DFT results

[DFT-PBEsol] Ag2In3 (C2/m), (100) surface, 9.0 Å film (remark: doubtful): density of states within about 0.2 eV of the Fermi level = 0.393 states/eV per atom
[DFT-r2SCAN] tetragonal Ga2Te5 (I4/m), Cr-for-Te substitution (4-fold site), 1 in 20: net spin moment of the cell = 4.001 μB, largest spin moment on one atom = 3.917 μB
[SCAN+rVV10] hexagonal Hf6PtSe2(10-10) slab (P-62m), 6.4 Å film: computed band gap = 0.0 eV
[r2SCAN+rVV10] orthorhombic NbWTi2O8 (Cmm2): density of states within about 0.4 eV of the Fermi level = 0.402 states/eV per atom
[DFT-PBEsol] monoclinic CdHg2Zn2Te5(1 0 0) slab (C2), 20.0 Å film: ionization potential = 5.3 eV
[r2SCAN+D3(BJ)-ATM] tetragonal Y2CdMgAs2O2 (P-4m2): hole mass (harmonic mean over directions) = 0.424 m_e
[DFT-HSE06] tetragonal Sr3SiO5 (P4/ncc), Ca-for-Sr substitution (6-fold site), 1 in 12: lattice constant a = 6.993 Å, lattice constant c = 10.69 Å, mean distance from the doped site to its 6 nearest neighbours = 2.433 Å, change in volume per atom = -1.680 %
[r2SCAN+SOC] hexagonal SrRhAs (P63/mmc), Ba-for-Sr substitution, 1 in 8: density of states within about 0.4 eV of the Fermi level = 0.769 states/eV per atom
[mBEEF] cubic HfTiMoNi (F-43m): computed band gap = 0.0 eV
[DFT-HSE06] monoclinic CdHg4S5(0 1 0) slab (Cm), 4.2 Å film: mean distance to the nearest neighbour = 2.462 Å, distance between the film's outermost nuclei = 2.450 Å, shortest distance between two atoms = 2.460 Å
[DFT-PBEsol] WMo4Rh5 (P4/mmm), Pd substituting for Rh (site 3 of 3), 10% Pd: density of states within about 0.4 eV of the Fermi level = 0.652 states/eV per atom
[DFT-PBEsol] monoclinic NdSBr(0 1 0) slab (P21/c), 7.0 Å film: mean distance to the nearest neighbour = 2.682 Å, distance between the film's outermost nuclei = 5.869 Å, shortest distance between two atoms = 2.553 Å
[DFT-PBEsol] Be3HgTe3S (R3m) (remark: doubtful): mean electronic relative permittivity = 8.993, long-wavelength refractive index (mean over directions) = 2.999
[mBEEF] orthorhombic Zr4TiZn (Cmmm) (remark: doubtful: it includes the strain energy of another functional's geometry): energy of formation = 0.0 eV per atom
[DFT-HSE06] tetragonal YZrCo2 (P4/mmm): density of states within about 0.2 eV of the Fermi level = 0.379 states/eV per atom, spin polarisation near the Fermi level = 31.49 %, largest spin moment on one atom = 1.536 μB
[vdW-DF-cx] tetragonal BaRhIrSn2 (P4/nmm): density of states within about 0.2 eV of the Fermi level = 0.751 states/eV per atom
[TM] trigonal HfZr4NbN6 (P3m1), Se-for-N substitution (site 6 of 6), 1 in 18: density of states within about 0.4 eV of the Fermi level = 0.342 states/eV per atom
[BEEF-vdW] orthorhombic CaPtAl (Pbcm): density of states within about 0.4 eV of the Fermi level = 0.466 states/eV per atom
[DFT-r2SCAN] HfCuAl2 (P4/mmm), V substituting for Hf, 1 in 8: density of states within about 0.4 eV of the Fermi level = 0.363 states/eV per atom
[DFT-HSE06] monoclinic Ni7Cu3(1 1 0) slab (C2/m), 10.1 Å film (remark: doubtful): work function = 4.2 eV
[DFT-HSE06] monoclinic Fe2Pd8Ag (C2/m): computed band gap = 0.0 eV
[HSE03] orthorhombic CaPdAs2(0 0 1) slab (Cmcm), 6.9 Å film: computed band gap = 0.0 eV
[DFT (LDA)] rhombohedral Y8GeAs3Te4 (R-3m), Se-for-Te substitution (site 1 of 2), 1 in 8 (remark: doubtful: it includes the strain energy of another functional's geometry): substitution energy = -0.7 eV
[HISS] monoclinic Sc8AgGa2 (C2/m), neutral missing Ga atom, 33-atom cell: density of states within about 0.4 eV of the Fermi level = 0.704 states/eV per atom
[DFT (LDA)] trigonal Pb2CdI6 (P-31m), two-dimensional crystal, 1 layer (remark: doubtful: it includes the strain energy of another functional's geometry): energy of formation = -0.9 eV per atom
[GW (G₀W₀@HSE06)] In2GaAl3P6 (C2): computed widest gap near the Fermi level = 2.114 eV, computed gap between filled and empty levels = 2.114 eV
[DFT-HSE06] Cu6Zn5Ge (P2/m): density of states within about 0.4 eV of the Fermi level = 0.215 states/eV per atom
[DFT-r2SCAN] triclinic TaMo4Se10 (P1): density of states within about 0.4 eV of the Fermi level = 0.334 states/eV per atom
[DFT-r2SCAN] monoclinic Al5PSb4 (Cm), S-for-P substitution, 1 in 5: substitution energy = 0.4 eV
[PET-OMat-S (machine-learned potential)] orthorhombic Ti2MnPd3Cd2 (Fmmm): elastic Debye temperature = 250.1 K
[DFT-r2SCAN] Mg2GaGe (P21/m), (010) surface, 7.9 Å film: surface energy = 0.9 J/m²
[DFT-HSE06] cubic MgRuIrSn (F-43m) (remark: doubtful: it includes the strain energy of another functional's geometry): energy of formation = -0.5 eV per atom